DFT results

formula & case & theory & remark & segregation energy at the most favourable site relative to the corresponding bulk Al$_3$Sc site, negative if bound [eV] \\
\hline
Σ5 (310)[001] symmetric tilt grain boundary in L1_2-type Al$_3$Sc doped with interstitial boron & solute coverage 0.95 atoms/nm² & DFT-PBEsol & not checked against measurements & -1.01 \\